Calculated properties

r2SCAN+rVV10 run on Cr substitutional at the Mo site of freestanding single-layer 2H-MoS2 finished: favored charge state with the Fermi energy at the gap centre = 0.00 e
r2SCAN+rVV10 run on Sb adatom on free-standing monolayer 2H-WSe2 finished: favored charge state with the Fermi energy at the gap centre = 0.00 e
rev-vdW-DF2 run on Ni on S's site in free-standing monolayer 2H-WS2 finished: favored charge state with the Fermi energy at the gap centre = 0.00 e
hybrid DFT (HSE06) run on Pd on N's site in free-standing monolayer h-BN finished: favored charge state with the Fermi energy at the gap centre = 0.00 e, highest stable charge state = 1 e, minimum stable defect charge q_min = -1 e
rev-vdW-DF2 run on Pt adatom on free-standing monolayer 2H-MoSe2 finished: favored charge state with the Fermi energy at the gap centre = 0.00 e
dielectric-dependent range-separated hybrid r2SCAN run on Ni adatom on a freestanding InSe monolayer finished: favored charge state with the Fermi energy at the gap centre = 1 e, highest stable charge state = 1 e, minimum stable defect charge q_min = -1 e